DFT results

1. cubic Sc3Ir4Zn in No. 229: DFT-r2SCAN volume 15.7 Å3/atom
2. full-Heusler Ru2MnSn: DFT-r2SCAN K_0 204 GPa